1. Ti<sub>2</sub>P<sub>2</sub>TeSe (space group Imm2, no. 44): HSE06 calculated band gap 0.00 eV
2. CsKPdH<sub>2</sub> (space group I4mm, no. 107), using the RbKPdH<sub>2</sub> cell parameters: HSE06 calculated band gap 1.85 eV
3. CuSn<sub>2</sub> (space group Pnnm, no. 58), using the AuSn<sub>2</sub> cell parameters: HSE06 calculated band gap 0.00 eV
4. CdMg<sub>2</sub>SeTe<sub>2</sub> (space group I-4m2, no. 119): HSEsol calculated band gap 2.19 eV
5. Al<sub>5</sub>P<sub>2</sub>As<sub>3</sub> (space group I-4m2, no. 119): MVS calculated band gap 2.08 eV
6. CsSnFBr2 (space group P21/m), at 6 GPa: HSE03+SOC calculated band gap 3.47 eV
7. BaPbTe<sub>2</sub> (space group R-3m, no. 166): evGW0@r²SCAN calculated band gap 2.39 eV
8. MgZn<sub>3</sub>Zr<sub>4</sub>Bi<sub>4</sub> (space group I4mm, no. 107): HSE06 calculated band gap 0.00 eV
9. GaNH<sub>2</sub> (space group R3m, no. 160): HSE06+D3(BJ) calculated band gap 5.06 eV
10. ScAlN<sub>2</sub> (space group I4<sub>1</sub>/amd, no. 141), at 4 GPa: HSE06 calculated band gap 2.09 eV
11. BaMg<sub>2</sub>Sb<sub>2</sub> (space group I4/mmm, no. 139): r²SCAN calculated band gap 0.75 eV
12. antiferroelectric potassium cyanide: HSE06 calculated band gap 6.96 eV
13. Zn3InO4 (space group I-42m): optB88-vdW calculated band gap 0.00 eV
14. CaAuO2 (space group C2/m), on the lattice of SrAuO2: SCAN0 calculated band gap 3.50 eV
15. ScGaAlN<sub>3</sub> (space group Imm2, no. 44), at 2.5 GPa: GW (G₀W₀@r²SCAN) calculated band gap 3.10 eV
16. Pb2HgSn3Se6 (space group C2/m): MN15-L calculated band gap 0.28 eV